According to r²SCAN+rVV10 shifted to the HSE06 gap, monoclinic As3 Ge1 Si2 (C2/m) has a static index of refraction (electronic only) of 3.27, a high-frequency relative permittivity of 10.7, an index of refraction at 589 nm of 3.84, a birefringence in the long-wavelength limit of 0.165, a birefringence at a wavelength of 589 nm of 0.031 and a photon energy at which the direct absorption coefficient reaches 1 μm⁻¹ of 1.84 eV.
According to r2SCAN, tetragonal Ag1 Au1 Ni1 (P4/nmm) has a real part of the dielectric function at 633 nm of -13 and an absorptive part ε2 of the complex permittivity for 633 nm light of 13.
At the r2SCAN level, Ca2Cu3ZnP4 (P-4m2) shows an abs(CQ) for Zn of 1.74 MHz and a position of the highest-frequency peak in the zinc NQR spectrum of 0.523 MHz.
According to r²SCAN+rVV10, rhombohedral As1 Cl6 K2 Tl1 (R3) has an in-plane electron effective mass m*ab of 0.91 m_0 and an electron effective mass along the c axis of 0.81 m_0.
At the r²SCAN+rVV10 level, Ba5Al2As6 (Pbam) shows an effective hole mass along the crystallographic c axis of 0.29 m_0, a mh* (∥ b) of 1.7 m_0 and a hole mass along the a-axis of 17 m_0.
According to r2SCAN, tetragonal Ir5 Mo1 V4 (P4/mmm) has a Fermi-level density of states of 0.76 per eV per atom.
According to r2SCAN, triclinic Br1 F6 P1 Pb1 (P1) has a calculated energy band gap of 4.10 eV.
At the r2SCAN level, tetragonal Ga1 In5 Sn4 (P4/mmm) shows an interband imaginary permittivity ε″ at 3 eV of 5.7 and an interband imaginary permittivity ε″ at 5 eV of 1.8.
According to r2SCAN, orthorhombic Al1 Ir1 La1 (Pbcm) has a number of electrons in occupied 5d states per La atom of 2.2, a La 5d-band center vs. EF (occupied states) of -2.51 eV, a number of electrons in occupied 4f states per La atom of 0.2, a La 4f-band center vs. EF (occupied states) of -1.94 eV, a number of electrons in occupied 5d states per Ir atom of 8.1 and an Ir 5d-band center vs. EF (occupied states) of -2.69 eV.
At the r²SCAN+rVV10 level, C6Te2F12 (P21/c) shows a number of electrons in occupied 2p states per C atom of 1.8, a DOS-weighted average of E − E_VBM over occupied C 2p states of -7.44 eV, a number of electrons in occupied 5s states per Te atom of 1.8, a DOS-weighted average of E − E_VBM over occupied Te 5s states of -9.98 eV, a number of electrons in occupied 5p states per Te atom of 3.6 and a DOS-weighted average of E − E_VBM over occupied Te 5p states of -1.72 eV.
At the r²SCAN+rVV10 shifted to the HSE06 gap level, tetragonal K4 Te4 Zr1 (P4_2/nmc) shows a static index of refraction (electronic only) of 2.13, a high-frequency relative permittivity of 4.56, an index of refraction at 589 nm of 2.32, a birefringence in the long-wavelength limit of 0.013, a birefringence at a wavelength of 589 nm of 0.019 and a νd of 6.8.
At the r2SCAN level, hexagonal Ho1 In1 Ir1 (P-62m) shows a reflectivity (450 nm) of 49 %, a reflectivity (550 nm) of 45 %, a reflectivity (633 nm) of 51 % and a reflectivity (650 nm) of 54 %.